Task: estimate the r2SCAN+rVV10//rev-vdW-DF2 result for CH<sub>2</sub>C(C)C(C)CH<sub>2</sub>* → 2 CH<sub>2</sub>CC* on Ru(10-15) (remark: not checked against measurements).
Answer: reaction energy for separately adsorbed reactants and products -0.59 eV

Task: estimate the rev-vdW-DF2 result for the reaction Mo((CH3)3CN)2(N(CH3)2)2* + H* → Mo((CH3)3CN)2(N(CH3)2)* + HN(CH3)2* on Mo(111) (remark: this method puts whole depositions too far uphill).
Answer: reaction energy for separately adsorbed reactants and products -1.17 eV